wurtzite GaN, complex formed by Ge replacing Ga and Mn replacing Ga, N↑ − N↓ equivalent to 4 μB at q = +1 and 5 μB at q = 0 | hybrid DFT (HSE06) (remark: such barriers missed their lab check, and real ones can be far lower) | classical capture barrier from the configuration-coordinate curves (electron capture at charge +1) 0.54 eV | Marcus capture barrier (electron capture at charge +1) 0.64 eV | Marcus capture barrier (hole capture at charge 0) 0.10 eV
HfZrO4 [Pc], Zn replacing Hf, N↑ − N↓ equivalent to 0 μB at q = 0 and 1 μB at q = -1 | hybrid DFT (HSE06) (remark: one charge is never the lowest (negative U); one vibration describes it poorly; the host also self-traps holes; such barriers missed their lab check, and real ones can be far lower) | classical capture barrier from the configuration-coordinate curves (hole capture at charge -1) 0.44 eV
β-Si3N4, complex formed by Hf replacing Si and O in an interstitial position, N↑ − N↓ equivalent to 0 μB at q = 0 and 1 μB at q = -1 | hybrid DFT (HSE06) (remark: a lower electronic state was found; one charge is never the lowest (negative U); the carrier changes its orbital on the way; one vibration describes it poorly; from an extrapolated curve; such barriers missed their lab check, and real ones can be far lower) | classical capture barrier from the configuration-coordinate curves (electron capture at charge 0) 0.11 eV
monoclinic HfO2 [P21/c], C on O's site next to a vacancy of O, on the O site with 4 Hf neighbours at a mean 2.20 Å and the O site with 3 Hf neighbours at a mean 2.08 Å, net spin 1 μB at charge +3 and 0 μB at charge +2, in a metastable form at charge +3 | hybrid DFT (HSE06) (remark: it has rearranged away from the named sites; one charge is never the lowest (negative U); such barriers missed their lab check, and real ones can be far lower) | classical capture barrier from the configuration-coordinate curves (electron capture at charge +3) 1.92 eV | Marcus capture barrier (electron capture at charge +3) 1.72 eV
4H-SiC, complex formed by P replacing C and a vacant C site, hexagonal–hexagonal C site pair, spin magnetic moment per defect of 1 μB at charge 0 and 0 μB at charge -1 | DFT (r2SCAN) (remark: one charge is never the lowest (negative U); the carrier changes its orbital on the way; from an extrapolated curve; such barriers missed their lab check, and real ones can be far lower) | classical capture barrier from the configuration-coordinate curves (hole capture at charge -1) 1.12 eV
cubic Y2O3 [Ia-3], Bi on Y's site, on the Y site with 6 O neighbours at a mean 2.28 Å, net spin 1 μB at charge -1 and 0 μB at charge -2, in a metastable form at charge -2 | HISS (remark: one charge is never the lowest (negative U); such barriers missed their lab check, and real ones can be far lower) | classical capture barrier from the configuration-coordinate curves (electron capture at charge -1) 0.01 eV | Marcus capture barrier (electron capture at charge -1) 0.00 eV
zinc-blende GaP [F-43m], Os on Ga's site, net spin 1 μB at charge 0 and 2 μB at charge -1 | DFT (r2SCAN) (remark: the spin is unsure; from an extrapolated curve; such barriers missed their lab check, and real ones can be far lower) | classical capture barrier from the configuration-coordinate curves (electron capture at charge 0) 0.27 eV | classical capture barrier from the configuration-coordinate curves (hole capture at charge -1) 2.12 eV
beta-Ga2O3 [C2/m], complex formed by C replacing O and a vacant O site, 4-fold Ga-coordinated O site (mean distance 2.01 Å) and 3-fold Ga-coordinated O site (mean distance 1.87 Å), total magnetic moment 1 μB for q = +3 and 0 μB for q = +2 | hybrid DFT (HSE06) (remark: one charge is never the lowest (negative U); the pair isn't bound at some charges; the host also self-traps holes; such barriers missed their lab check, and real ones can be far lower) | classical capture barrier from the configuration-coordinate curves (hole capture at charge +2) 0.00 eV | Marcus capture barrier (hole capture at charge +2) 0.00 eV
wurtzite ZnO [P63mc], complex formed by Na replacing Zn and a vacant O site, N↑ − N↓ equivalent to 1 μB at q = 0 and 0 μB at q = -1 | HISS (remark: one charge is never the lowest (negative U); such barriers missed their lab check, and real ones can be far lower) | classical capture barrier from the configuration-coordinate curves (electron capture at charge 0) 0.04 eV | Marcus capture barrier (electron capture at charge 0) 0.03 eV | classical capture barrier from the configuration-coordinate curves (hole capture at charge -1) 0.53 eV | Marcus capture barrier (hole capture at charge -1) 0.41 eV
zinc-blende InP, Pt replacing In, N↑ − N↓ equivalent to 2 μB at q = +1 and 3 μB at q = 0 | DFT (r2SCAN) (remark: the spin is unsure; such barriers missed their lab check, and real ones can be far lower) | classical capture barrier from the configuration-coordinate curves (electron capture at charge +1) 0.84 eV | Marcus capture barrier (electron capture at charge +1) 1.26 eV | Marcus capture barrier (hole capture at charge 0) 0.03 eV
wurtzite AlN [P63mc], Co on Al's site, net spin 3 μB at charge -1 and 2 μB at charge -2 | HISS (remark: such barriers missed their lab check, and real ones can be far lower) | classical capture barrier from the configuration-coordinate curves (electron capture at charge -1) 0.01 eV | Marcus capture barrier (electron capture at charge -1) 0.01 eV
Ge-I, complex formed by P on a lattice site and P on a lattice site, N↑ − N↓ equivalent to 1 μB at q = +1 and 0 μB at q = 0 | DFT (r2SCAN) (remark: the pair isn't bound at some charges; from an extrapolated curve; such barriers missed their lab check, and real ones can be far lower) | classical capture barrier from the configuration-coordinate curves (electron capture at charge +1) 0.06 eV | classical capture barrier from the configuration-coordinate curves (hole capture at charge 0) 0.01 eV